{"compound": "Ba2PdAg3Sn4", "space_group": "P-4m2", "method": "DFT-r2SCAN", "orbital-resolved DOS at EF for Ba 5d (eV⁻¹ per Ba atom)": 0.59, "orbital-resolved DOS at EF for Pd 4d (eV⁻¹ per Pd atom)": 0.34, "orbital-resolved DOS at EF for Ag 4d (eV⁻¹ per Ag atom)": 0.078, "orbital-resolved DOS at EF for Sn 5s (eV⁻¹ per Sn atom)": 0.061, "orbital-resolved DOS at EF for Sn 5p (eV⁻¹ per Sn atom)": 0.64}
{"compound": "Ba2Mg3AlGe4", "space_group": "P-4m2", "method": "DFT-r2SCAN", "orbital-resolved DOS at EF for Ba 5d (eV⁻¹ per Ba atom)": 0.15, "orbital-resolved DOS at EF for Al 3p (eV⁻¹ per Al atom)": 0.16, "orbital-resolved DOS at EF for Ge 4s (eV⁻¹ per Ge atom)": 0.028, "orbital-resolved DOS at EF for Ge 4p (eV⁻¹ per Ge atom)": 0.18}
{"compound": "Gd6H2C3O", "space_group": "C2/m", "method": "DFT-r2SCAN", "orbital-resolved DOS at EF for Gd 5d (eV⁻¹ per Gd atom)": 0.34, "orbital-resolved DOS at EF for Gd 4f (eV⁻¹ per Gd atom)": 0.003, "orbital-resolved DOS at EF for H 1s (eV⁻¹ per H atom)": 0.004, "orbital-resolved DOS at EF for C 2p (eV⁻¹ per C atom)": 0.062, "orbital-resolved DOS at EF for O 2p (eV⁻¹ per O atom)": 0.040}
{"compound": "Sc2HfN2", "space_group": "R-3m", "method": "DFT-r2SCAN", "orbital-resolved DOS at EF for Sc 3d (eV⁻¹ per Sc atom)": 0.63, "orbital-resolved DOS at EF for Hf 5d (eV⁻¹ per Hf atom)": 0.28, "orbital-resolved DOS at EF for N 2p (eV⁻¹ per N atom)": 0.077}